| compound | symmetry | theory | result |
|---|---|---|---|
| C14H10N2Se | C2/c | r²SCAN+rVV10 | mean Bader basin volume (C) 10.7 Å³; mean Bader basin volume (H) 6.3 Å³; mean Bader basin volume (N) 14.7 Å³; mean Bader basin volume (Se) 25.5 Å³ |
| La5Ru2Sb | I4/mcm | r2SCAN | mean Bader basin volume (La) 25.9 Å³; mean Bader basin volume (Ru) 28.9 Å³; mean Bader basin volume (Sb) 41.7 Å³ |
| Mg4Zn3 | R-3 | r2SCAN | mean Bader basin volume (Mg) 7.1 Å³; mean Bader basin volume (Zn) 32.7 Å³ |
| wurtzite mercuric telluride | - | r²SCAN+rVV10 | mean Bader basin volume (Hg) 29.9 Å³; mean Bader basin volume (Te) 39.5 Å³ |
| FrNiNbO2F4 | C2 | r²SCAN+U | mean Bader basin volume (Fr) 41.0 Å³; mean Bader basin volume (Ni) 8.8 Å³; mean Bader basin volume (Nb) 9.0 Å³; mean Bader basin volume (O) 15.3 Å³; mean Bader basin volume (F) 14.2 Å³ |
| CeEu2Si4 | Immm | r2SCAN | mean Bader basin volume (Ce) 21.9 Å³; mean Bader basin volume (Eu) 21.6 Å³; mean Bader basin volume (Si) 23.3 Å³ |
| Zr6RuBr15 | Im-3m | r²SCAN+rVV10 | mean Bader basin volume (Zr) 13.8 Å³; mean Bader basin volume (Ru) 26.7 Å³; mean Bader basin volume (Br) 34.1 Å³ |
| Ti2MnPt | P4/mmm | r2SCAN | mean Bader basin volume (Ti) 9.6 Å³; mean Bader basin volume (Mn) 16.1 Å³; mean Bader basin volume (Pt) 21.7 Å³ |
| Sr3P2F | C2/c | r²SCAN+rVV10 | mean Bader basin volume (Sr) 20.1 Å³; mean Bader basin volume (P) 40.5 Å³; mean Bader basin volume (F) 15.6 Å³ |
| Hf2ON2 | P1 | r2SCAN | mean Bader basin volume (Hf) 10.7 Å³; mean Bader basin volume (O) 13.2 Å³; mean Bader basin volume (N) 14.4 Å³ |
| NbMnAs | Pnma | r2SCAN | mean Bader basin volume (Nb) 14.9 Å³; mean Bader basin volume (Mn) 11.8 Å³; mean Bader basin volume (As) 18.4 Å³ |
| CeCo5P3 | Pnma | r2SCAN | mean Bader basin volume (Ce) 16.8 Å³; mean Bader basin volume (Co) 10.5 Å³; mean Bader basin volume (P) 14.0 Å³ |
| Sr2Pt3Sn | R-3m | r2SCAN | mean Bader basin volume (Sr) 17.4 Å³; mean Bader basin volume (Pt) 24.4 Å³; mean Bader basin volume (Sn) 20.6 Å³ |
| NaMnIn2Cl5 | Cmc2_1 | r²SCAN+U+rVV10 | mean Bader basin volume (Na) 9.3 Å³; mean Bader basin volume (Mn) 12.8 Å³; mean Bader basin volume (In) 28.9 Å³; mean Bader basin volume (Cl) 30.8 Å³ |
| TlAsF6 (thallium hexafluoroarsenate) | R-3 | r2SCAN | mean Bader basin volume (Tl) 28.9 Å³; mean Bader basin volume (As) 5.0 Å³; mean Bader basin volume (F) 14.5 Å³ |
| CrTa2O5N | Cmmm | r²SCAN+U | mean Bader basin volume (Cr) 7.9 Å³; mean Bader basin volume (Ta) 9.2 Å³; mean Bader basin volume (O) 12.3 Å³; mean Bader basin volume (N) 13.3 Å³ |
| Sc8IrSn2 | C2/m | r2SCAN | mean Bader basin volume (Sc) 16.0 Å³; mean Bader basin volume (Ir) 42.0 Å³; mean Bader basin volume (Sn) 40.6 Å³ |
| Na2MnO2 | C2/c | r²SCAN+U | mean Bader basin volume (Na) 8.6 Å³; mean Bader basin volume (Mn) 13.1 Å³; mean Bader basin volume (O) 18.1 Å³ |
| C6H4Cl4GaNSTe | P-1 | r²SCAN+rVV10 | mean Bader basin volume (N) 13.6 Å³; mean Bader basin volume (H) 6.3 Å³; mean Bader basin volume (Ga) 10.7 Å³; mean Bader basin volume (C) 10.6 Å³; mean Bader basin volume (Te) 27.7 Å³; mean Bader basin volume (S) 26.4 Å³ |
| Sc2S | Pnma | r2SCAN | mean Bader basin volume (Sc) 15.6 Å³; mean Bader basin volume (S) 24.7 Å³ |
| CaYAu5Ga2 | P4/mmm | r2SCAN | mean Bader basin volume (Ca) 12.1 Å³; mean Bader basin volume (Y) 16.7 Å³; mean Bader basin volume (Au) 23.5 Å³; mean Bader basin volume (Ga) 15.7 Å³ |
| Pd4Cu3Ga2 | P-3m1 | r2SCAN | mean Bader basin volume (Pd) 16.0 Å³; mean Bader basin volume (Cu) 11.4 Å³; mean Bader basin volume (Ga) 11.5 Å³ |
| CoP3O9 | P-1 | r²SCAN+U | mean Bader basin volume (Co) 7.7 Å³; mean Bader basin volume (P) 2.9 Å³; mean Bader basin volume (O) 16.0 Å³ |
| Mg3AgSn2 | P4/mmm | r2SCAN | mean Bader basin volume (Mg) 7.4 Å³; mean Bader basin volume (Ag) 32.5 Å³; mean Bader basin volume (Sn) 37.8 Å³ |
| Li4Ce3YSe8 | R-3m | r2SCAN | mean Bader basin volume (Li) 4.3 Å³; mean Bader basin volume (Ce) 20.8 Å³; mean Bader basin volume (Y) 15.4 Å³; mean Bader basin volume (Se) 38.0 Å³ |
| Y2MgPd3Al4 | P-4m2 | r2SCAN | mean Bader basin volume (Y) 16.5 Å³; mean Bader basin volume (Mg) 6.5 Å³; mean Bader basin volume (Pd) 31.8 Å³; mean Bader basin volume (Al) 14.0 Å³ |
| Zr8C2O | C2/m | r2SCAN | mean Bader basin volume (Zr) 19.8 Å³; mean Bader basin volume (C) 15.2 Å³; mean Bader basin volume (O) 10.5 Å³ |
| ZrO(SeO4) | C2/c | r2SCAN | mean Bader basin volume (Zr) 10.4 Å³; mean Bader basin volume (Se) 8.1 Å³; mean Bader basin volume (O) 17.0 Å³ |
| In2GaBi | P4/mmm | r²SCAN+rVV10 | mean Bader basin volume (In) 25.1 Å³; mean Bader basin volume (Ga) 22.2 Å³; mean Bader basin volume (Bi) 30.6 Å³ |
| Sr3PtP2 | Pnma | r²SCAN+rVV10 | mean Bader basin volume (Sr) 20.4 Å³; mean Bader basin volume (Pt) 27.3 Å³; mean Bader basin volume (P) 33.8 Å³ |
| TlLa2CuS4 | Cmcm | r²SCAN+rVV10 | mean Bader basin volume (Tl) 30.7 Å³; mean Bader basin volume (La) 20.9 Å³; mean Bader basin volume (Cu) 14.0 Å³; mean Bader basin volume (S) 29.5 Å³ |
| C2H9B3Cl2N4 | P-1 | r²SCAN+rVV10 | mean Bader basin volume (C) 8.8 Å³; mean Bader basin volume (H) 5.7 Å³; mean Bader basin volume (B) 2.2 Å³; mean Bader basin volume (N) 16.6 Å³; mean Bader basin volume (Cl) 33.6 Å³ |